Computed values

We ran transition-state theory on ωB97M-V//r2SCAN+rVV10 on H2 adsorbed on a full inhibitor layer of octylphosphonic acid (bound by OctPO3H2 + OH* → PC8H18O3* + H2O; 0.7 per nm²) on SiOCH, modeled as methylated amorphous SiO$_2$ with 2.8 Si-CH$_3$ and 1.4 OH per nm² (1.45 nm² cell, gas at 10 Pa) (remark: r2SCAN+rVV10 missed its lab check on layers' densities and losses; one patch of a glass that a learned potential made; the slab may have a lower form) and found that its log10 of the equilibrium site occupancy (fraction of sites) by the intact molecule at 250 °C, neglecting reactions is -7.0. When bis(tert-butylimido)bis(dimethylamido)molybdenum adsorbed on a full inhibitor layer of butylphosphonic acid (bound by BuPO3H2 + OH* → PC4H10O3* + H2O; 5.4 per nm²) on amorphous Al2O3 with 7.2 OH per nm² (1.11 nm² cell, gas at 10 Pa) is calculated with transition-state theory on optB88-vdW//r2SCAN+rVV10 (remark: not checked against measurements; crowded by its periodic images; one patch of a glass that a learned potential made; the reference layer relaxed to a lower form; the slab has a lower form; with estimated vibrations), the log10 of the equilibrium site occupancy (fraction of sites) by the intact molecule at 250 °C, neglecting reactions is -5.7. When tetrakis(ethylmethylamido)hafnium adsorbed on a full inhibitor layer of pyridine (bound by pyridine → pyridine*; 2.5 per nm²), less one molecule per cell, on bare Ru(0001) surface (1.57 nm² cell, gas at 10 Pa) is calculated with transition-state theory on rev-vdW-DF2//r2SCAN+rVV10 (remark: not checked against measurements; with estimated vibrations), the log10 of the equilibrium site occupancy (fraction of sites) by the intact molecule at 250 °C, neglecting reactions is -6.9. When butanal adsorbed on amorphous Si3N4 with 4.3 NH2 and 4.3 NH per nm² (1.16 nm² cell, gas at 10 Pa) is calculated with transition-state theory on HSE06-D3(BJ)//r2SCAN+rVV10 (remark: not checked against measurements; one patch of a glass that a learned potential made; the slab has a lower form), the log10 of the equilibrium site occupancy (fraction of sites) by the intact molecule at 250 °C, neglecting reactions is -6.5. We ran transition-state theory on r2SCAN+rVV10 on (cyclopentadienyl)tris(dimethylamido)hafnium adsorbed on a full inhibitor layer of butylphosphonic acid (bound by BuPO3H2 → PC4H10O3* + ½ H2; 5.4 per nm²), less one molecule per cell, on bare W(110) (1.48 nm² cell, gas at 10 Pa) (remark: not checked against measurements; the reference layer relaxed to a lower form; with estimated vibrations) and found that its log10 of the equilibrium site occupancy (fraction of sites) by the intact molecule at 250 °C, neglecting reactions is -10.1.